Q: What does DFT (PBEsol) give for Co diffusion along the (10-12)[1-210] symmetric tilt grain boundary in hcp Ru (remark: the same calculation in r2SCAN missed its lab check; may depend on the cell's width)?
A: The Em^[101̄1̄] (Co interstitial/interstitialcy) is 2.88 eV.

Q: What does RPBE give for Co diffusion along the Σ17 (410)[001] symmetric tilt grain boundary in fcc Cu (remark: the same calculation in r2SCAN missed its lab check; may depend on the cell's width)?
A: The Em^[14̄0] (Co interstitial/interstitialcy) is 1.11 eV.